Simulation summary

r²SCAN shifted to the HSE06 gap run on FrLiPbO3 (space group P2_1/m, no. 11) finished: refractive index at long wavelengths = 2.00, electronic permittivity = 3.99, refractive index at 589 nm = 2.09, birefringence at long wavelengths = 0.124, birefringence at 589 nm = 0.126, onset of direct absorption at 1 per μm = 2.80 eV
r2SCAN run on La4Au2O9 (space group Pbcn, no. 60) finished: mean Bader charge (La) = 2.17 e, mean Bader charge (Au) = 1.04 e, mean Bader charge (O) = -1.19 e
r2SCAN run on HgBeSe2 (space group Pna2_1, no. 33) finished: electrons per atom (filled shells, Hg 5d) = 10, band centre from the valence band top (filled shells, Hg 5d) = -6.44 eV, electrons per atom (filled shells, Se 4p) = 4.7, band centre from the valence band top (filled shells, Se 4p) = -2.53 eV
r2SCAN run on B2 HoMg finished: absorption of a small sphere in water (400 to 700 nm) = 18 μm²/μm³, absorption of a small sphere in water (700 to 1350 nm) = 6.0 μm²/μm³
r2SCAN run on Hf5In2Al (space group I4/mmm, no. 139) finished: elastic constant (C11) = 144 GPa, elastic constant (C12) = 113 GPa, elastic constant (C13) = 71.0 GPa, elastic constant (C33) = 175 GPa, elastic constant (C44) = 78.5 GPa, elastic constant (C66) = 79.0 GPa
r²SCAN+rVV10 run on Zr3Te2S4 (space group P3m1, no. 156) finished: shear modulus = 21.3 GPa, Young's modulus = 52.5 GPa, Poisson ratio = 0.23, density = 4.76 g/cm³, hydrostatic bulk modulus = 27.7 GPa, universal anisotropy index = 3.3
r²SCAN+rVV10 run on Ca2As (space group I4/mmm) finished: bulk over shear modulus = 1.19, longitudinal sound speed = 5.29 km/s, transverse sound speed = 3.33 km/s, mean sound speed = 3.67 km/s, Debye temperature = 364 K, minimum lattice thermal conductivity = 0.74 W/(m K)
r²SCAN+rVV10 run on NaNpSe2 (space group R-3m, no. 166) finished: cohesive energy = 4.60 eV/atom, density = 6.51 g/cm³, formation energy with spin-orbit coupling = -1.685 eV/atom